Computed values

Calculations on a free-standing (001) slab of monoclinic (P21/c) Hf0.5Zr0.5O2 with 2 cation layers (Hf/Zr in alternate layers, double-sided adsorption, 2 H2O per side, cell area 27 Å²) with HSE06 on r2SCAN+rVV10 geometries (remark: the same calculation in r2SCAN+rVV10 missed its lab check) yield a surface energy (mean of both faces, relative to the crystal and free H2O at 0 K) of 0.0 J m-2.

With harmonic transition-state theory on r2SCAN+rVV10//rev-vdW-DF2, we obtain for Ru(CO)5* → Ru(CO)4* + CO* on NH/Ru(0001) (NH precoverage = 7.5 nm⁻²) (lateral cell area: 1.59 nm²) (remark: the same calculation in rev-vdW-DF2 missed its lab check on clean surfaces' barriers; the layer has a lower arrangement that the search missed; any barrier to entering the layer is left out; may be too fast, as any rise to the separated fragments isn't counted) a log10 of the reactive sticking coefficient at 300 °C, neglecting site blocking by the layer of 0.0.

With RPBE, we obtain for Sn-for-W substitution at the (114)[1-10] symmetric tilt grain boundary in WSi2 with the C11b structure (one solute per 0.82 nm² of boundary area) (remark: not checked against measurements) a free-surface minus interface segregation energy per solute atom (Rice-Wang, negative = embrittling), with the most stable site on either fracture surface of -3.46 eV.

Calculations on the gas-phase ligand-exchange reaction TaH(CH3)3Cl + AlH3 → TaH2(CH3)3 + AlH2Cl with collision-limit rate theory on r2SCAN-D4//ωB97X-D3(BJ) (remark: not checked against measurements; no saddle was found, and the real rate may be far lower; the pair may be trapped as a complex) yield a common logarithm of an upper bound on the second-order rate coefficient in cm³ molecule⁻¹ s⁻¹ at 100 °C in the infinite-pressure limit of -10.2, a common logarithm of an upper bound on the second-order rate coefficient in cm³ molecule⁻¹ s⁻¹ at 200 °C in the infinite-pressure limit of -9.8, a common logarithm of an upper bound on the second-order rate coefficient in cm³ molecule⁻¹ s⁻¹ at 300 °C in the infinite-pressure limit of -9.6 and a common logarithm of an upper bound on the second-order rate coefficient in cm³ molecule⁻¹ s⁻¹ at 400 °C in the infinite-pressure limit of -9.5.